crystal	system	functional	mean bond length of Zr [Å]
Hf0.5Zr0.5O2 (polar orthorhombic Pca2₁) doped with Sr on 6.25% of the cation sublattice and charge-balanced by vacancies on 3.12% of O sites	(111) film, in-plane biaxial strain +2%, a single quasi-random Hf15Zr15Sr2O62 configuration	r2SCAN+rVV10	2.143